freestanding ZrO2 membrane with (111) faces and 10 cation layers, derived from the polar oIII polymorph (Pca2_1), spontaneous polarization along c, positive termination takes up 1 OH⁻ and negative termination 1 H⁺, both per 46 Å²; one-shot HSE06 on r2SCAN+rVV10 orbitals and geometries (remark: not checked against measurements; sensitive to the arrangement of H; the k-mesh can miss a band edge); IE (positive polar face): 7.29 eV; IE of the P⁻ face: 6.66 eV; electron affinity (EA) on the face with positive polarisation charge: 2.17 eV; electron affinity (negative polarization face): 1.55 eV; calculated band gap Eg (counting any surface states): 5.12 eV
freestanding HfO2 membrane with (100) faces and 6 cation layers, derived from the polar oIII polymorph (Pca2_1), polar axis along c, 3 H2O adsorbed on each surface per 25 Å² cell; one-shot HSE06 on r2SCAN+rVV10 orbitals and geometries (remark: not checked against measurements; some molecules are loosely bound and turn easily; sensitive to the arrangement of H; the k-mesh can miss a band edge); ionization energy (IE) on the side with the higher vacuum energy: 7.33 eV; E_vac − E_VBM at the surface with the lower E_vac: 7.29 eV; electron affinity of the surface with the higher vacuum level: 1.03 eV; electron affinity χ at the face with the lower vacuum level: 0.99 eV; calculated band gap Eg (counting any surface states): 6.30 eV
freestanding Hf0.5Zr0.5O2 membrane with (010) faces and 6 cation layers, derived from the polar oIII polymorph (Pca2_1), polar axis [001], Hf planes alternating with Zr planes, NH-for-O substitution at a coverage of 2 per 27 Å² on each surface; one-shot HSE06 on r2SCAN+rVV10 orbitals and geometries (remark: not checked against measurements; sensitive to the arrangement of H; the k-mesh can miss a band edge); ionisation energy I (mean of top and bottom faces): 6.27 eV; electron affinity referenced to the mean vacuum level of the two surfaces: 1.58 eV; calculated band gap Eg (counting any surface states): 4.69 eV
6-cation-layer free-standing (10-10) slab of hexagonal wurtzite ZnO (P63mc), (2×1) surface cell of 34 Å², 2 NH3 adsorbed per side; one-shot HSE06 on r2SCAN+rVV10 orbitals and geometries (remark: this method missed its lab check; sensitive to the arrangement of H; the k-mesh can miss a band edge); IE from the bulk valence band edge (two-face mean): 5.59 eV
freestanding rutile-type TiO2 (P42/mnm) nanosheet with (100) faces and a thickness of 6 cation layers, bare surfaces; r2SCAN+rVV10 (remark: the same calculation in HSE06 missed its lab check; the k-mesh can miss a band edge); IE from the bulk valence band edge (two-face mean): 7.69 eV
a free-standing (01-12) film of 8 cation layers cut from α (corundum, R-3c) Al2O3, indexed on a 4.8 × 4.8 × 13.0 Å cell, at +2% biaxial strain, bare; one-shot HSE06 on r2SCAN+rVV10 orbitals and geometries (remark: not checked against measurements; the k-mesh can miss a band edge); ionisation energy I (mean of top and bottom faces): 7.51 eV; electron affinity referenced to the mean vacuum level of the two surfaces: 1.75 eV; calculated band gap Eg (counting any surface states): 5.76 eV